Simulation summary

| Compound | Case | Functional | Remark | Result |
|---|---|---|---|---|
| β-Si3N4(0001) with 6.0 NH2 and 6.0 NH per nm² | N atom (in F5H5HfN3W; bonded to 2 H and Hf) of the adsorbed product of the step Hf-N-H* + WF6 → Hf-N-WF5* + HF (earlier: HfCl4 binds at N-H and loses Cl as HCl, then NH3 replaces the grafted group's Cl with NH2, releasing HCl (three times)), coverage 0.67 per nm² | r2SCAN on r2SCAN+rVV10 geometries | the product may have lower forms | Q$_{Bader}$ of N (ground state) -1.37 e; final-state partial charge on N from Bader analysis, including the charge of the core hole -1.26 e; Bader electrons gained by the adsorbate upon core-hole creation (overestimates the charge transfer) 0.19 |
| hydroxylated α-cristobalite SiO$_2$(101) (single silanols, 4.9 OH/nm²) | N atom (in C9H17N2O3Zr; bonded to 2 C and Zr; accepting an H bond from O; one of 2 alike) of the adsorbed product of the step O-Zr(C5H5)(NMe2)2* + O3 → O-Zr(C5H5)(NMe2)(NMeCH2-OOOH)* (earlier: ZrCp(NMe2)3 binds at O-H and loses NMe2 as HNMe2), coverage 0.61 per nm² | r2SCAN on r2SCAN+rVV10 geometries | the product may have lower forms | Q$_{Bader}$ of N (ground state) -1.30 e; final-state partial charge on N from Bader analysis, including the charge of the core hole -1.21 e; Bader electrons gained by the adsorbate upon core-hole creation (overestimates the charge transfer) 0.16; initial-state N 1s CLS range over like atoms (max − min) 0.11 eV |